* rocksalt BaO, -2.4% biaxial strain in the (001) plane: optB88-vdW strain energy 13.57 meV per atom, average of the two in-plane principal stresses (tension taken as positive) -4.356 GPa
* LaYBi₂ [No. 166], +0.5% biaxial strain in the (10-10) plane: MACE-MPA-0 (machine-learned potential) strain energy 0.458 meV per atom, average of the two in-plane principal stresses (tension taken as positive) 0.423 GPa
* MgLuAlO₄ [No. 74], +1% uniaxial strain along [010]: PET-MAD-S 1.6 (machine-learned potential) strain energy 0.658 meV per atom, axial stress under uniaxial loading (tensile positive) 1.872 GPa
* BC8 Si, +1% biaxial strain in the (110) plane: r2SCAN strain energy 2.386 meV per atom, average of the two in-plane principal stresses (tension taken as positive) 2.098 GPa
* ordered In₀.₈Al₀.₂P₀.₈As₀.₂ [No. 44], -1.5% biaxial strain in the (010) plane: r2SCAN+D3(BJ) strain energy 4.959 meV per atom, average of the two in-plane principal stresses (tension taken as positive) -2.152 GPa
* PtPd₂ [No. 63], -1.5% uniaxial strain along [001]: EAM (force field) strain energy 1.202 meV per atom, axial stress under uniaxial loading (tensile positive) -1.724 GPa
* CaMg₂CdO₄ [No. 65], -1.5% biaxial strain in the (001) plane: r2SCAN strain energy 4.816 meV per atom, average of the two in-plane principal stresses (tension taken as positive) -4.491 GPa
* Rb₃TlCl₄ [No. 139], -3% biaxial strain in the (100) plane: PBEsol strain energy 10.25 meV per atom, average of the two in-plane principal stresses (tension taken as positive) -1.765 GPa